Crystal & Theory & Net moment [μB per atom] \\
\hline
litharge-type tin(II) oxide & HSE06 hybrid DFT & 0.00 \\